Q: What does PET-OMAD-S (machine-learned potential) give for Hg4CdSSe4 [Imm2]?
A: The bulk elastic modulus is 51 GPa.

Q: What does LC-ωPBE give for Cd4ZnTe5 [I-4m2]?
A: The bulk elastic modulus is 51 GPa.

Task: estimate the GFN1-xTB (tight binding) result for Pb4SnSe2Te3 [R3m].
Answer: bulk elastic modulus 99 GPa

Task: estimate the HISS result for CoMgSb [F-43m].
Answer: bulk elastic modulus 103 GPa

Task: estimate the GGA-PBEsol result for CuBi3O6 [P2/m].
Answer: bulk elastic modulus 96 GPa

Task: estimate the GGA-PBEsol result for InAl2NAs2 [Cm].
Answer: bulk elastic modulus 86 GPa

Task: estimate the GGA-PBEsol result for SrLaPdIn [F-43m].
Answer: bulk elastic modulus 52 GPa

Task: estimate the MACE-MPA-0 (machine-learned potential) result for Y6CrIn2N3 [C2/m].
Answer: bulk elastic modulus 77 GPa

Task: estimate the HSE result for HfTiRuZn [I4/mmm].
Answer: bulk elastic modulus 161 GPa

Q: What does HSE give for TaPd2P2 [P-3m1]?
A: The bulk elastic modulus is 179 GPa.

Q: What does PET-OMAD-S (machine-learned potential) give for Ga2BP3 [P3m1]?
A: The bulk elastic modulus is 98 GPa.

Task: estimate the GGA-PBEsol result for K2AuCl4 [P4/mmm].
Answer: bulk elastic modulus 14 GPa